{"compound": "layer of Br adatoms on the Si-terminated (112) surface of tetragonal MoSi2", "system": "cell cross-section 1.24 nm^2", "method": "r2SCAN+rVV10//rev-vdW-DF2", "remark": "not checked against measurements; the surface itself rearranges; may be far too high, as forms that rebuild the surface were set aside", "adlayer formation energy per adsorbate at 10.5/nm², with gas-phase Br2 as the reference state [eV]": -1.28}
{"compound": "Al3Sc", "system": "B step (close-packed, with a triangular microfacet) on the (111) surface, L12 structure, unreconstructed, one layer high, from the vicinal (332) surface with terraces 13.3 Å wide, second lowest-energy edge termination in PBEsol at midway chemical potentials, whose least coordinated atom is Sc with 7 neighbours, with 0.33 more Sc atoms per period than the crystal and its terraces would have, for the Sc atom with 7 neighbours within 3.46 Å", "method": "PBEsol", "atomic shift from the bulk-truncated position perpendicular to the vicinal plane (positive toward the vacuum) [Å]": 0.00, "mean signed deviation of bond lengths from their bulk values [%]": -0.6, "centre of the occupied d band (ε_d − E_F) [eV]": -1.23}
{"compound": "2H-MoSe2", "space_group": "P63/mmc", "system": "B on Mo's site", "method": "HSE06", "remark": "not checked against measurements", "lowest stable defect charge state [e]": -2}
{"compound": "the reaction CCHCHO* → CCHCO* + H* on Ir(111)", "method": "RPBE//rev-vdW-DF2", "activation energy (E_a) relative to the adsorbed reactant state [eV]": 0.56}
{"compound": "rutile TiO2", "system": "(001) film clamped to the lattice of RhO2, space group P42/mnm", "method": "LDA", "remark": "not checked against measurements", "E(strained) − E(stress-free) [meV per formula unit]": 57.4, "avg. in-plane stress (tensile +, compressive −) [GPa]": -11.7, "in-plane biaxial strain (tensile positive) [%]": -2.71}
{"compound": "the reaction Ru(MeCp)2* → Ru(cyclo[C(CH2)CHCHCHCH])(MeCp)* + H* on Ru(0001)", "method": "harmonic transition-state theory on r2SCAN+rVV10//rev-vdW-DF2", "remark": "the same calculation in rev-vdW-DF2 missed its lab check on barriers", "200 °C forward rate constant, log10(k/s⁻¹)": 10.1, "300 °C forward rate constant, log10(k/s⁻¹)": 10.7, "400 °C forward rate constant, log10(k/s⁻¹)": 11.1, "log10 of the reverse reaction rate per site in s⁻¹ at unit coverages and 300 °C": -8.5, "log10 of the reaction probability per incident gas molecule at 300 °C": 0.0}
{"compound": "elementary step CoH(PF3)2* + * → Co(PF3)2* + H* on Co(0001)", "method": "optB88-vdW//rev-vdW-DF2", "remark": "the same calculation in rev-vdW-DF2 missed its lab check", "activation energy (E_a) relative to the adsorbed reactant state [eV]": 0.39}
{"compound": "α-Si3N4", "space_group": "P31c", "system": "Al on the Si site (Al(Si)), substitutional on Wyckoff letter c (multiplicity 6), nitrogen coordination number 4, mean neighbour distance 1.73 Å", "method": "DD-RSH-CAM", "remark": "a lower state may be missing; this method missed its lab check", "(0/-) acceptor level above the valence band [eV]": 1.40, "(0/-) acceptor level below the conduction band [eV]": 5.85}
{"compound": "the gas-phase reaction Ti(vinyl)Cl3 → TiHCl3 + C2H2", "method": "CCSD(T)//PBE0-D3(BJ)", "remark": "not checked against measurements", "reaction enthalpy ΔH_r at T = 298 K [kJ/mol]": 188.1}
{"compound": "gaseous CH3C(CH2)NC(CH3)NCCH2", "system": "p = 10 Pa, p(N2) = 100 Pa", "method": "unimolecular rate theory on ωB97M-V//PBE0-D3(BJ)", "remark": "this method missed its lab check on main-group rates; faster routes may be missing", "log10 of an upper bound on the total one-step unimolecular decomposition rate in s⁻¹ at 100 °C": -14.1, "log10 of an upper bound on the total one-step unimolecular decomposition rate in s⁻¹ at 200 °C": -6.9, "log10 of an upper bound on the total one-step unimolecular decomposition rate in s⁻¹ at 300 °C": -2.3, "log10 of an upper bound on the total one-step unimolecular decomposition rate in s⁻¹ at 400 °C": 1.0, "temperature at which the maximum estimate of the total one-step unimolecular dissociation rate reaches 0.01 s⁻¹ [°C]": 305}
{"compound": "wurtzite GaN", "space_group": "P63mc", "system": "O on N's site next to P on N's site, charge +1", "method": "r2SCAN", "Ga Bader charge (one atom, 1.4 Å from the defect center) [e]": 1.47, "Ga Bader charge (one atom, 2.4 Å from the defect center) [e]": 1.45, "mean Bader charge per atom for 2 Ga atoms lying 2.5 Å from the defect center [e]": 1.65, "mean Bader charge per atom for 2 Ga atoms lying 3.4 Å from the defect center [e]": 1.44, "Ga Bader charge (one atom, 3.5 Å from the defect center) [e]": 1.65, "mean Bader charge per atom for 2 N atoms lying 3.5 Å from the defect center [e]": -1.61}
{"compound": "CH2CCH* + O* → CHCCH* + OH* step on the (110) surface of Mo", "method": "RPBE//rev-vdW-DF2", "remark": "not checked against measurements", "ΔE_rxn (species adsorbed separately) [eV]": 0.94}
{"compound": "clean (100)-oriented TiN surface", "system": "reaction RuO4 → RuO3* + O* at a full inhibitor layer of N,N-dimethylaniline (bound by PhNMe2 → C8H10N* + ½ H2; 2.2 per nm²), simulation cell cross-section 1.78 nm²", "method": "optB88-vdW//r2SCAN+rVV10", "remark": "not checked against measurements; an unconfirmed saddle; its electronic state is in doubt", "apparent barrier (transition state vs. separated reactants) [eV]": -4.79, "inhibitor-induced shift in transition-state energy (inhibited minus uninhibited surface, each at its best site) [eV]": 1.28}
{"compound": "the gas-phase dissociative electron attachment e⁻ + Cu(dmap)2 → Cu(dmap)⁻ + dmap", "system": "dmap: 1-dimethylamino-2-propoxo", "method": "ωB97M-V//ωB97X-D3(BJ)", "remark": "not checked against measurements", "thermodynamic threshold (T = 0 K) [eV]": 3.32}
{"compound": "amorphous SiO2 surface with an OH density of 4.1 nm⁻²", "system": "reaction O-[C4H12NSi]* + Hf(NO3)4 → O-Hf(NO3)3* + [C4H12NSi]NO3 at a full inhibitor layer of bis(dimethylamino)dimethylsilane (bound by SiMe2(NMe2)2 + H* → SiC4H12N* + C2H7N; 2.1 per nm²), less one molecule per cell,, simulation cell cross-section 1.45 nm²", "method": "rev-vdW-DF2//r2SCAN+rVV10", "remark": "not checked against measurements; one patch of a glass that a learned potential made; the reference layer relaxed to a lower form; the slab has a lower form", "apparent barrier (transition state vs. separated reactants) [eV]": 1.31, "activation barrier relative to the adsorbed state [eV]": 1.96, "ΔE_r for forming the adsorbed products from the non-interacting reactants [eV]": 0.12, "net reaction energy with reactants and products at infinite separation [eV]": 0.98}
{"compound": "amorphous mixed oxide of indium, gallium and zinc in the atomic proportions 10:1:1", "system": "O atom (of those within 4 Å) whose 1s level changes most at an O vacancy holding one H (charge -1; with two electrons trapped on metals)", "method": "LAK ΔSCF on r2SCAN geometries", "remark": "not checked against measurements; a learned potential made the glass; most sites may ionize in a larger cell; some sites include a lasting rearrangement of the glass; most sites are probably less stable than at charge +1", "1σ of the O 1s CLS (N = 9 sites) [eV]": 0.36}
{"compound": "the gas-phase dissociative electron attachment e⁻ + SbOF → SbF + O⁻", "method": "PBE0-D3(BJ)//ωB97X-D3(BJ)", "remark": "not checked against measurements", "thermodynamic threshold (T = 0 K) [eV]": 3.13}
{"compound": "amorphous mixed oxide of indium, gallium and zinc in the atomic proportions 2:1:2", "system": "O atom (of a hydroxyl; neighbours Ga at 1.93 Å (which has 5 O), Zn at 2.12 Å (5 O), In at 2.27 Å (5 O); H at 1.017 Å; 1.02 Å from the defect) at an O vacancy holding two H (charge +2; as one H on metal and a hydroxyl; the missing O was bonded to 2 In, 1 Ga and 1 Zn; nearest metals Zn at 1.9 Å, In at 2.2 Å, Ga at 2.4 Å, In at 2.6 Å and Zn at 3.2 Å)", "method": "LAK on r2SCAN geometries", "remark": "such values missed their lab check; a learned potential made the glass; the sign means little, as η is near 1", "¹⁷O NMR quadrupolar coupling parameter C_Q [MHz]": 3.58, "EFG tensor asymmetry": 0.94}
{"compound": "aluminum and niobium co-doped tetragonal-phase HfO2 (P42/nmc), at 6.25% and 6.25% of cation sites, respectively", "system": "Hf28Al2Nb2O64 SQS supercell, one configuration, matched to the polar phase's (001) plane at +2% biaxial strain, own lowest-energy orientation", "method": "r2SCAN+rVV10", "remark": "not checked against measurements; the tetragonal cell is distorted, and is tetragonal only on average", "pseudocubic short-axis length [Å]": 5.007, "median of the three pseudocubic lattice parameters [Å]": 5.079, "long-axis lattice parameter of the pseudocubic cell [Å]": 5.339}
{"compound": "bare, unpassivated amorphous InGaZnO4", "system": "Cl atom (bonded to Mo, and to Zn of the surface) of intact adsorbed MoO2Cl2, θ = 0.86 nm⁻²", "method": "r2SCAN ΔSCF on r2SCAN+rVV10 geometries", "remark": "its lab check passed, but had no case like this; one small patch, and a learned potential made the glass; partly dissociated, with a bond stretched by over 18%; at best metastable, as a reacted form is lower", "E_B(Cl 2p3/2) (adsorbate-free surface E_vac = 0, calibrated to one experimental line) [eV]": 205.36}
{"compound": "monoclinic HfO2", "space_group": "P21/c", "system": "C on O's site next to Sc on Hf's site, charge +3, at a 3-fold site of O, C1 symmetry, local vibrational mode: the 2nd highest of 3, an asymmetric O-C-O stretch", "method": "r2SCAN", "remark": "its lab check passed, but had no case like this", "harmonic frequency ω [cm-1]": 1052, "harmonic LVM frequency (defect carbon as ¹³C instead of ¹²C) [cm-1]": 1027, "harmonic wavenumber after ¹⁶O → ¹⁸O isotopic substitution of one oxygen atom 1.35 Å from the defect's carbon [cm-1]": 1034}
{"compound": "CoSi2", "space_group": "Fm-3m", "system": "interstitial Co (Co(i))", "method": "PBEsol + dilute-defect thermodynamics", "remark": "not checked against measurements", "E_f,eff (low T, stoichiometric composition) [eV]": 0.51}
{"compound": "anatase TiO2 with 1 Ge for Ti in 8 formula units", "system": "stress-free, space group P-42m", "method": "r2SCAN+rVV10", "remark": "not checked against measurements", "effective number of neighbours coordinating germanium": 6, "maximum deviation of germanium from its ideal crystallographic position [Å]": 0.00, "maximum deviation of oxygen from its ideal crystallographic position [Å]": 0.08}
{"compound": "clean (110) facet of W", "system": "reaction [C4H7O]* + MoO2Cl2 → Cl* + [C4H7O]MoO2Cl* at a full inhibitor layer of butanal (bound by butanal → C4H7O* + ½ H2; 4.0 per nm²), simulation cell cross-section 1.48 nm²", "method": "rev-vdW-DF2//r2SCAN+rVV10", "remark": "not checked against measurements; a higher saddle may lie on the way", "apparent barrier (transition state vs. separated reactants) [eV]": -0.10, "activation barrier relative to the adsorbed state [eV]": 1.00}